Calculated properties

r2SCAN run on CuLa2Sn4 (Amm2) finished: ΔHf = -0.7 eV/atom
r2SCAN run on AuNi4Zr (F-43m) finished: ΔHf = -0.4 eV/atom
r2SCAN run on AgAl2 (P4/nmm) finished: ΔHf = 0.0 eV/atom
r²SCAN+rVV10 run on BrI3Na4 (P2/c) finished: ΔHf = -1.5 eV/atom
r2SCAN run on CoNbSi (Pnma) finished: ΔHf = -0.7 eV/atom
r²SCAN+U+rVV10 run on Br4KMnTl (P21/m) finished: ΔHf = -1.4 eV/atom
r²SCAN+rVV10 run on ClCsEuI2 (P4/mbm) finished: ΔHf = -2.1 eV/atom
r2SCAN run on SrZn3Sn3 (R-3m) finished: ΔHf = -0.2 eV/atom
r²SCAN+U+rVV10 run on Br5In3Mn (I4/mcm) finished: ΔHf = -0.9 eV/atom
r²SCAN+rVV10 run on C6H14ClNO5 (P21) finished: ΔHf = -0.6 eV/atom
r2SCAN run on EuN4Sr (C2) finished: ΔHf = -0.7 eV/atom
r2SCAN run on Al3GaIr4 (P4/mmm) finished: ΔHf = -0.9 eV/atom